r2SCAN run on Co3PdTe8 in C2/m finished: shortest Co–X distance (X in the first shell) = 2.539 Å, longest Co bond length in the first coordination shell = 2.575 Å
r2SCAN run on Cu11Co in C2/m, #12 finished: shortest Co–X distance (X in the first shell) = 2.530 Å, longest Co bond length in the first coordination shell = 2.538 Å
PBEsol run on FeCo3Si2 in C2/m finished: shortest Co–X distance (X in the first shell) = 2.250 Å, longest Co bond length in the first coordination shell = 2.825 Å
r2SCAN run on Pt3CoGeSi3 in Pm, #6 finished: shortest Co–X distance (X in the first shell) = 2.320 Å, longest Co bond length in the first coordination shell = 2.987 Å